Computed values

r2SCAN+rVV10 predicts that ZrTiWTe6 (P312) has a calculated band gap of 0.00 eV.
PBEsol0 predicts that K$_2$Ir$_2$TeSe$_3$ (Cm) has a calculated band gap of 2.35 eV.
vdW-DF2 predicts that the (11-20) surface of Ti2AgCu3 (P3m1) (5.4 Å film) has a calculated band gap of 0.00 eV.
optPBE-vdW gives a (101) film of Zr4GaSi (about 8 Å thick (on the ordered crystal's own axes), with Cd for the outermost Ga) a calculated band gap of 0.00 eV.
As measured, bulk SrCu2SiS4 (trigonal) has a band gap of 3.04 eV. r²SCAN predicts that the (100) surface of SrCu2SiS4 (I-42m) (9.2 Å film) has a calculated band gap of 1.65 eV.
HSE predicts that the (101) surface plane of Ra$_2$TeF$_2$ (I4/mmm) (8.5-Å-thick slab) has a calculated band gap of 2.07 eV.
PBEsol+D3(BJ) predicts that Sr$_2$AuP (R3m) has a calculated band gap of 0.26 eV.
HSE03+SOC predicts that the (11$\bar{2}$0) surface plane of In$_3$Te (R$\bar{3}$m) (8.2-Å-thick slab) has a calculated band gap of 0.00 eV.
GGA-PBEsol predicts that the (11$\bar{2}$0) surface plane of MgScPd$_4$Sn$_2$ (R$\bar{3}$m) (11.4-Å-thick slab) has a calculated band gap of 0.00 eV.
GGA-PBEsol gives SrNiCu2Ga4 (R-3m) a calculated band gap of 0.00 eV.
HSE gives the (101) surface plane of Zr$_2$Sn (I4/mcm) (6.6-Å-thick slab) a calculated band gap of 0.00 eV.
HSEsol+SOC predicts that the (11$\bar{2}$0) surface plane of Cd$_2$In$_2$O$_5$ (R3m) (7.1-Å-thick slab) has a calculated band gap of 1.88 eV.
HISS predicts that FrK2NbO4 (I-42m) has a calculated band gap of 5.83 eV.
HSEsol+SOC predicts that MgSc3Ir2 (P4/mmm) has a calculated band gap of 0.00 eV.
HSE12s predicts that a slab model of the (100) surface of HfTi$_2$Al$_2$ (approximately 7 Å thick, indexed in the ordered unit cell, with In on the outermost Al sites) has a calculated band gap of 0.00 eV.
HSEsol predicts that MoPt$_3$ (Pmmm) has a calculated band gap of 0.00 eV.